Simulation summary

harmonic transition-state theory on RPBE//rev-vdW-DF2 gives the reaction AlCl3* → AlCl2* + Cl* on Al/Ni-terminated NiAl(110) precovered with 7.5 Cl per nm² (periodic surface cell of 0.94 square nanometres) (remark: the barrier may be too high, as the path starts above the reactants' lowest state; the saddle has no imaginary mode on a rigid slab; any barrier to entering the layer is left out; may be too fast, as any rise to the separated fragments isn't counted) a log10 of the reaction probability per collision from the gas (300 °C, if the layer doesn't block it) of -24.0.
harmonic transition-state theory on rev-vdW-DF2 gives MoO₂Cl₂* → MoO₂Cl* + Cl* on Mo(321) precovered with 10.8 O/nm² (periodic surface cell of 1.11 square nanometres) (remark: this method missed its lab check on clean surfaces' barriers; the layer rearranges into a higher form than its reference, and a lower one may exist; may be too fast, as any rise to the separated fragments isn't counted; further bonds break past the saddle) a log10 of the reaction probability per collision from the gas (300 °C, if the layer doesn't block it) of 0.0.
harmonic transition-state theory on r2SCAN+rVV10//rev-vdW-DF2 predicts that the reaction Ru(acac)3* → Ru(CH3C(O)CC(CH3)O)(acac)2* + H* on Al-terminated RuAl(100) precovered with 1.2 acac per nm² (1.61 nm² cell, acac: acetylacetonate) (remark: the same calculation in rev-vdW-DF2 missed its lab check on clean surfaces' barriers; the barrier may be too high, as the path starts above the reactants' lowest state; any barrier to entering the layer is left out; may be too fast, as any rise to the separated fragments isn't counted) has a log10 of the reaction probability per collision from the gas (300 °C, if the layer doesn't block it) of 0.0.
harmonic transition-state theory on r2SCAN+rVV10//rev-vdW-DF2 predicts that the reaction Ir(MeCp)(chd)* → Ir(chd)* + (MeCp)* on Ir(111) precovered with 3.7 NH per nm² (1.61 nm² cell, chd: 1,3-cyclohexadiene) (remark: the same calculation in rev-vdW-DF2 missed its lab check on clean surfaces' barriers; the search may have missed a lower arrangement of the layer; any barrier to entering the layer is left out; DFT didn't follow the whole path; may be too fast, as any rise to the separated fragments isn't counted) has a log10 of the reaction probability per collision from the gas (300 °C, if the layer doesn't block it) of -2.8.
harmonic transition-state theory on RPBE//rev-vdW-DF2 predicts that the reaction CuCl* → Cu* + Cl* on Al-terminated θ-CuAl2(001) precovered with 6.8 CH3 per nm² (1.46 nm² cell) (remark: the saddle has no imaginary mode on a rigid slab; the surface itself rearranges; the layer rearranges into a higher form than its reference, and a lower one may exist) has a log10 of the reaction probability per collision from the gas (300 °C, if the layer doesn't block it) of 0.0.
harmonic transition-state theory on r2SCAN+rVV10//rev-vdW-DF2 gives the reaction RhCl(CO)2* → Rh(CO)2* + Cl* on Rh(111) precovered with 6.0 Cl per nm² (1.01 nm² cell) (remark: the same calculation in rev-vdW-DF2 missed its lab check on clean surfaces' barriers; any barrier to entering the layer is left out; no saddle, and the path may rise further; the slab's lower magnetic state isn't used; may be too fast, as any rise to the separated fragments isn't counted) a log10 of the reaction probability per collision from the gas (300 °C, if the layer doesn't block it) of -4.0.
harmonic transition-state theory on optB88-vdW//rev-vdW-DF2 gives the reaction NiCp2* → Ni(cyclo[CCHCHCHCH])(Cp)* + H* on Ni/Si-terminated NiSi(111) precovered with 1.9 (Cp) per nm² (periodic surface cell of 1.54 square nanometres) (remark: the same calculation in rev-vdW-DF2 missed its lab check on clean surfaces' barriers; any barrier to entering the layer is left out; may be too fast, as any rise to the separated fragments isn't counted) a log10 of the reaction probability per collision from the gas (300 °C, if the layer doesn't block it) of 0.0.
harmonic transition-state theory on RPBE//rev-vdW-DF2 gives the reaction HCOOH* → CHOH* + O* on Ru(0001) precovered with 9.8 CO per nm² (1.02 nm² cell) (remark: any barrier to entering the layer is left out) a log10 of the reaction probability per collision from the gas (300 °C, if the layer doesn't block it) of -21.1.
harmonic transition-state theory on optB88-vdW//rev-vdW-DF2 gives the dissociation of Al(Me-amd)I2* to Al(Me-amd)I* and I* on Al/Co-terminated CoAl(110) (Me-amd: N,N'-dimethylacetamidinate) (remark: the same calculation in rev-vdW-DF2 missed its lab check on barriers) a log10 of the reaction probability per collision from the gas (300 °C) of 0.0.
harmonic transition-state theory on rev-vdW-DF2 gives MoO₂Cl₂* dissociation to MoOCl₂* + O* over Si-precovered, Si-terminated tetragonal MoSi₂(112) (16.9 adatoms/nm²) (periodic surface cell of 1.24 square nanometres) (remark: this method missed its lab check on clean surfaces' barriers; the layer has a lower arrangement that the search missed; the saddle has no imaginary mode on a rigid slab; the surface itself rearranges; counts from the reactant's rearranged layer; the top may be too high, as its layer is in a higher form than the reactant's; the saddle is mainly another motion than the bond's breaking; may be too fast, as any rise to the separated fragments isn't counted; further bonds break past the saddle) a log10 of the reaction probability per collision from the gas (300 °C) of 0.0.